Calculated properties

Zr<sub>2</sub>Si<sub>2</sub>TeSe in P4mm
functional: DFT (r2SCAN)
wavenumber of the lowest-lying optical phonon at the Brillouin zone centre (negative if imaginary): 83.62 1/cm